Simulation summary

Compound	Symmetry	Case	Theory	Remark	Result
attack of aqueous HF2⁻ on the SiGeSn cluster model Si(SiH3)(SnH3)(OH)-SiH3 with cleavage of the Si–Si bond	-	plus 3 explicit H2O, etchant conc. 1 M, proceeding associatively	r2SCAN-D4/SMD//B3LYP-D4	this method missed its lab check; the change with temperature is unreliable	decadic logarithm of the Eyring–Polanyi rate per bond in s⁻¹ at 80 °C with etchant at 1 mol dm⁻³ 0.8
a-InZnO (In:Zn = 1:5)	-	O atom (bonded to 1 In and 3 Zn; 3.20 Å from the defect) at an O vacancy (charge 0; the missing O was bonded to 1 In and 3 Zn; nearest metals Zn at 1.6 Å, Zn at 2.1 Å, Zn at 2.3 Å, In at 2.6 Å and Zn at 3.3 Å)	HSE06 on r2SCAN geometries	such values missed their lab check; a learned potential made the glass	nuclear quadrupole coupling constant C_Q of ¹⁷O 2.06 MHz
In-Ga-Zn oxide (amorphous, 1:3:2 metal atomic ratio)	-	Zn atom (neighbours O at 1.94, 1.95 and 2.05 Å; H at 1.76 Å; nearest metal Zn at 2.62 Å; 1.76 Å from the defect) at an O vacancy holding two H (charge +2; as one H on metal and a hydroxyl; the missing O was bonded to 1 Ga and 3 Zn; nearest metals Zn at 1.8 Å, Zn at 1.9 Å, Ga at 2.2 Å, Zn at 2.9 Å and Ga at 3.3 Å)	LAK ΔSCF on r2SCAN geometries	not checked against measurements; a learned potential made the glass; without the cell's charged background, about 0.2 eV higher per unit of positive charge	Zn 2p core-level shift (CLS) from the mean Zn binding energy in the pristine film 0.28 eV
monoclinic Ga2O3	-	Si-Mg pair (SiGa–MgGa), charge +1, spin 1/2, on the Ga site with 4 O at a mean 1.84 Å and the Ga site with 6 O at a mean 2.00 Å, about C1 symmetry, nucleus: Mg with 6 O at 2.00 to 2.14 Å, part of the defect, 2.14 Å from the atom with the most spin	HSE06 hybrid DFT	the isotropic part lacks core polarization	isotropic HFCC of magnesium-25 1.73 MHz; anisotropic ²⁵Mg hyperfine coupling constant b (A∥ = a + 2b) -0.27 MHz
amorphous Si3N4 with 4.3 F and 4.3 NH per nm²	-	etch step (*N)SiF3 + ClF3(g) → *N(ClF2) + SiF4(g) (ClF3 breaking the last Si-N back bond; once the site has reacted with 2 HF), at the Si that starts bonded to F at 1.57, F at 1.58, F at 1.58 and N at 1.67 Å, whose 1.67 Å bond breaks, 1.16 nm² cell	r2SCAN+rVV10	its edge-sharing tetrahedra may be unusually reactive; one patch of a glass that a learned potential made; one site of one small amorphous model; the surface is metastable, as it has a lower form	calculated thin-slab E_gap incl. surface states after reaction and desorption of any volatile product 2.68 eV
encounter complex in the gas-phase protolytic reaction of Al(C2H5)2Cl with HCl yielding Al(C2H5)Cl2 and C2H6	-	singlet spin state	ωB97X-D3(BJ)	-	aluminum–carbon distance for the bond that the reaction cleaves 1.95 angstrom; Mayer bond order (MBO) of the Al–C bond cleaved during the reaction 1.05; hydrogen–chlorine distance for the bond that the reaction cleaves 1.29 angstrom; Mayer bond order (MBO) of the H–Cl bond cleaved during the reaction 0.93; Al-Cl internuclear distance for the bond formed in going from reactants to products 2.64 angstrom; Al-Cl MBO (bond formed on reaction) 0.31
In-Ga-Zn oxide (amorphous, 1:4:1 metal atomic ratio)	-	Ga atom (neighbours O at 1.81, 1.86 and 1.87 Å; H at 1.63 Å; nearest metal Ga at 2.95 Å; 1.63 Å from the defect) at an O vacancy holding one H (charge +1; as H on metal; the missing O was bonded to 3 Ga and 1 Zn; nearest metals Ga at 1.8 Å, Ga at 2.0 Å, Ga at 2.4 Å, Zn at 2.6 Å and Ga at 3.6 Å)	r2SCAN meta-GGA	such values missed their lab check; a learned potential made the glass	⁷¹Ga quadrupole coupling C_Q (eQV_zz/h) -18.1 MHz; ηQ 0.68
bixbyite In2O3	Ia-3	Cd-on-In substitution (CdIn), charge 0, spin 1/2, on the In site with 6 O at a mean 2.19 Å, about C2 symmetry, nucleus: In with 6 O at 2.14 to 2.23 Å, 4.33 Å from the atom with the most spin, mean of 2 alike	PBEsol on HSE06 geometries	the sign means little, as η is near 1	quadrupolar coupling constant CQ of ¹¹⁵In 121 MHz
H2* → 2 H* on Si-terminated NiSi2(111) at 13.0 Ni nm⁻² precoverage	-	lateral cell area: 1.15 nm²	optB88-vdW//rev-vdW-DF2	the same calculation in rev-vdW-DF2 missed its lab check on clean surfaces' barriers; it binds differently on the clean surface	transition-state energy relative to that on the clean surface, both referenced to the gas phase -0.69 eV
rutile (TiO2)	-	Ru-on-Ti substitution (RuTi), charge -1, spin 1/2, about D2h symmetry, nucleus: O with 2 Ti at 1.86 to 1.94 Å and 1 Ru at 2.05 Å, 2.05 Å from the atom with the most spin, mean of 4 alike	PBEsol on HSE06 geometries	-	¹⁷O hyperfine coupling (Axx + Ayy + Azz)/3 -0.46 MHz; ¹⁷O dipolar hyperfine coupling T (A∥ = a_iso + 2T) -3.56 MHz; ¹⁷O CQ -3.49 MHz; site spin magnetisation (Voronoi-cell integration) 0.021 electrons
the reaction Ru(acac)2(CO)2* → Ru(acac)2(CO)* + CO* on Ru(0001) precovered with 13.2 Al per nm²	-	1.59 nm² cell, acac: acetylacetonate	r2SCAN+rVV10//rev-vdW-DF2	the same calculation in rev-vdW-DF2 missed its lab check on clean surfaces' barriers; the barrier may be far too high, as the path may not begin at the reactant's lowest pose; the surface itself rearranges; the search may have missed a lower arrangement of the layer	saddle-point energy with respect to the gaseous reactant -2.36 eV
TiSi(210) slab with one Pt atom substituted at the Si site 3.4 Å below its Si/Ti-terminated surface	-	axes b < c < a	rev-vdW-DF2	-	signed vertical distance of Pt above the clean slab's top atoms -3.32 angstrom; Pt offset from the lattice site 0.05 angstrom; nearest-neighbor Pt–Si distance 2.39 angstrom; nearest-neighbor Pt–Ti distance 2.56 angstrom; Bader charge of the platinum atom -2.06 e; maximum host-atom displacement 0.08 angstrom
anatase TiO2 with 1 Lu for Ti and 1 Ta for Ti in 16 formula units	-	lowest arrangement found, stress-free, space group Pm	r2SCAN+rVV10	not checked against measurements	shortest crystallographic axis length 3.797 angstrom; second-longest lattice constant 3.807 angstrom; maximum cell edge length, max(a, b, c) 9.671 angstrom; formula-unit volume 34.94 Å³; largest atomic shift from an ideal position 0.22 angstrom
Ti	P63/mmc	vacancy-mediated migration of Rh, replacing titanium, with a titanium-site vacancy as its partner	r2SCAN meta-GGA	-	magnetic moment of Rh at the transition state 0 μ_B; relaxation volume at the saddle point -12.3 Å³; minimum Rh-Ti distance at the transition state 2.33 angstrom
aqueous conversion of [MoO2(C4H4O5)(OH)(H2O)]⁻ (distorted octahedral, singlet, ligand bound by 1 alcohol O and 1 carboxyl O, protonated at carboxyl O) to [MoO2(C4H4O5)(OH)]⁻ (trigonal bipyramidal, singlet, ligand bound by 1 alcohol O and 1 carboxyl O, protonated at carboxyl O)	-	balanced by liquid water; ligand, in any protonation state: L-malate	PBE0-D3(BJ)/SMD//B3LYP-D4 with no outer waters	not checked against measurements	standard Gibbs free energy change at 25 °C -9.0 kJ mol⁻¹
AlN(000-1) covered with H	-	reaction AlCH3(g) → AlCH3* (adsorption of a growth species), three in four outer atoms covered by H, A = 1.00 nm²	r2SCAN+rVV10	not checked against measurements; includes a rearrangement of the surface	adsorption energy, negative values indicate binding -1.69 eV
sphalerite-type Al0.75Sc0.25N with 4.17% Si occupancy of the cation sites and 4.17% C occupancy of the anion sites	-	no applied stress, one SQS realization with cell contents Al34Sc12Si2C2N46	GGA-PBEsol	not checked against measurements	lattice constant a 4.494 angstrom
wurtzite GaN	-	Sc-B pair (ScGa–BGa), charge +1, spin 1/2, about Cs symmetry, nucleus: Ga with 4 N at 1.92 to 2.03 Å, 5.22 Å from the atom with the most spin, mean of 2 alike	DD-PBE0 on HSE06 geometries	-	nuclear quadrupole coupling constant (NQCC) of gallium-69 21.2 MHz; site spin magnetisation (Voronoi-cell integration) 0.000 electrons
amorphous In-Zn oxide (In:Zn = 1:3)	-	Zn atom (bonded to 4 O; 3.97 Å from the defect) at interstitial H (charge -1; as H on metal; nearest metals Zn at 1.6 Å, Zn at 1.7 Å, Zn at 2.7 Å, In at 2.9 Å and Zn at 3.2 Å)	r2SCAN meta-GGA	not checked against measurements; a learned potential made the glass; usually not the lowest form at this charge; includes a lasting rearrangement of the glass; without the cell's charged background, about 0.2 eV higher per unit of positive charge; with the core hole its sign may differ	Zn 1s XPS binding energy shift (initial-state approximation) referenced to the mean of all Zn sites in the defect-free film -0.21 eV; Zn 1s binding energy shift in the initial-state approximation, relative to the same atom without the defect -0.03 eV
single nickel atom on the (100) face of palladium	-	-	RPBE	the same calculation in r2SCAN+rVV10 missed its lab check on metal adatoms; the slab's magnetism may be an artefact	Ead, free-atom reference (negative for exothermic adsorption) -3.437 eV
monoclinic HfO2	P21/c	F on O's site next to S on O's site, charge 0, spin 1/2, on the O site with 3 Hf at a mean 2.08 Å and the O site with 3 Hf at a mean 2.08 Å, about C1 symmetry, nucleus: Hf with 5 O at 2.12 to 2.20 Å, 1 F at 2.30 Å and 1 S at 2.40 Å, with the most spin	HSE06 hybrid DFT	hardly checked against measurements for such a metal; this charge is never the stable one; the orbital term is left out, and may be large; the isotropic part lacks core polarization	isotropic component of the ¹⁷⁷Hf hyperfine tensor -38.1 MHz; ¹⁷⁷Hf anisotropic hyperfine parameter b (A∥ = a + 2b) -6.79 MHz
reaction Al(EtCp)Cl2* → AlCl2* + (EtCp)* on Al-terminated NiAl(100)	-	-	RPBE//rev-vdW-DF2	this method puts whole depositions too far uphill; an adsorbate's ring lies on the surface, and has nearly left its metal	reaction energy with each species adsorbed separately -0.63 eV
antipolar HfO2 (orthorhombic, Pbca, No. 61) with cation-site occupancies of 12.5% Y and 6.25% Ti and a compensating O-site vacancy fraction of 3.12%	-	no applied stress, one SQS realization with cell contents Hf26Y4Ti2O62	r2SCAN+rVV10	-	effective coordination number of O 3.3; average bond length lav of O 2.119 angstrom
trigonal YOF	-	Pt-on-Y substitution (PtY)	r2SCAN with HSE06 band edges	such peaks were too low in GaN	emission maximum assuming radiative hole capture by a center of charge -3 2.81 eV